## Ti₂AlN MAX phase
DFT-r2SCAN results
D_calc: 4.335 g/cm³
nearest-neighbor distance averaged over all atoms: 2.266 angstrom
lattice parameter a: 2.981 angstrom
lattice parameter c: 13.62 angstrom
mean interatomic distance between aluminum and its 12 nearest neighbouring atoms: 2.900 angstrom
experiment: density = 4.29 g/cm³ (hexagonal H phase, calculated from lattice parameters), a = 2.989, c = 13.614 Å (H phase, 298 K)

## GaS, sheet, two layers, turned 180°, S over Ga
PBE+D3(BJ) results
binding energy per unit area between the two layers: 0.277 J/m2